DFT results

Formula; Space group; System; Functional; Remark; Result; observed
orthorhombic tellurium trioxide; Pnma; -; DFT (PBE); -; theoretical smallest direct gap 1.244 eV; -
chalcopyrite zinc tin antimonide (1 1 0) surface; -; 4.5-Å-thick slab; DFT (PBE); -; surface formation energy 0.37 J m⁻²; -
monoclinic Cu2Ni5Co; Pm; -; DFT (PBE); -; magnetic moment per atom 0.53 μB/atom; -
rhombohedral Hg2Cd3S3Se2 (11-20) surface; R3m; 6.4-Å-thick slab; PBE+D3(BJ); -; IP 5.51 eV; -
PbSnSe2; P4/nmm; (100) surface, 8.7 Å film; PW91; doubtful: it includes the strain energy of another functional's geometry; surface formation energy 0.21 J m⁻²; -
hexagonal zinc(II) selenide; -; -; DFT (PBE); -; "lattice parameter a 4.050 angstrom; c-axis length 6.652 angstrom; D_calc 5.073 g/cc; average distance from each atom to its closest neighbor 2.483 angstrom; shortest interatomic contact 2.483 angstrom"; a = 4.01, c = 6.54 Å (wurtzite), density = 5.28 g/cm³ (wurtzite)
InGaSSe; -; sheet; BLYP; doubtful; IP 5.80 eV; -
rhombohedral Pb2TeS (11-20) surface; R-3m; 4.4-Å-thick slab; hybrid DFT (HSE06); -; theoretical bandgap energy 2.09 eV; -
Fe2CoMn; P4/mmm; (110) surface, 3.9 Å film; DFT (r2SCAN); -; "density of states at the Fermi level 0.909 states/eV per atom; degree of spin polarisation around EF -67.23 %; maximum local spin moment 3.552 μB"; -
monoclinic SnZrSe4; P2/m; 2D slab, N = 2 layers; DFT (LDA); -; average DOS within approximately ±0.2 eV of the Fermi level 0.239 states/eV per atom; -
orthorhombic ZrSrTe6; Amm2; 2D slab, 1-layer; PBE+D3(BJ); -; "average distance from each atom to its closest neighbor 3.070 angstrom; geometric thickness (center to center of the outermost atoms) 9.167 angstrom; lattice parameter a 4.304 angstrom"; -
KI; Pm-3m; (110) surface, 15.4 Å film; DFT (PBE); -; EA 2.00 eV; KI (Fm-3m): electron affinity = 1.1 eV
MnP-type nickel germanide (0 0 1) surface; -; 11.7-Å-thick slab; DFT (PBE); -; work function φ 4.40 eV; -
Li2TaNbO6; R3; Ti substituting for Nb, 1 in 4; DFT (PBEsol); -; "lattice parameter a 5.128 angstrom; c-axis length 13.77 angstrom; mean dopant-site bond length (CN = 6) 1.970 angstrom; change in average atomic volume -0.500 %"; -
rhombohedral Al3InO6; R3; Ga substitutional on Al (site 2 of 3), 1 of 12 replaced; DFT (PBE); -; "lattice parameter a 5.020 angstrom; c-axis length 13.47 angstrom; mean dopant-site bond length (CN = 6) 2.018 angstrom; change in average atomic volume 0.701 %"; -
In3GaAl2N6; P3m1; neutral N vacancy (site 2 of 6), 36-atom cell, from the pure elements; DFT (LDA); doubtful: it includes the strain energy of another functional's geometry; formation energy 4.11 eV; -
FeSi-type ruthenium monosilicide; -; neutral Si-on-Ru antisite, supercell of 32 atoms; DFT (r2SCAN); doubtful; total magnetization of the cell 0.004 μB; -
rhombohedral Al2InScO6; R3; neutral Al vacancy (site 2 of 2), supercell of 40 atoms; DFT (PBE); -; "total magnetization of the cell 3 μB; maximum local spin moment 0.356 μB"; -
BaPbTiSnO6; F-43m; -; GW (G₀W₀@PBE); -; theoretical bandgap energy 3.84 eV; -
ReSTe; F-43m; (001) surface, 15.3 Å film; SevenNet-0 (machine-learned potential); -; surface formation energy 0.25 J m⁻²; -
rhombohedral ZrHf3C3N; R3m; B substitutional on C (site 3 of 3), 1 of 12 replaced; SevenNet-0 (machine-learned potential); -; ΔE_sub 1.14 eV; -
3R-molybdenum(IV) sulfide; -; 2D slab, N = 2 layers; PBE+D3(BJ); -; cleavage energy Ecl 0.55 J m⁻²; -
rhombohedral Cu3Ni2 (10-11) surface; R-3m; 6.5-Å-thick slab; DFT (PBE); -; "average DOS within approximately ±0.2 eV of the Fermi level 0.856 states/eV per atom; degree of spin polarisation around EF -48.43 %; maximum local spin moment 0.597 μB"; -
Ti2CN; I41/amd; O substituting for N, 1 in 8; DFT (r2SCAN); -; average DOS within approximately ±0.4 eV of the Fermi level 0.296 states/eV per atom; -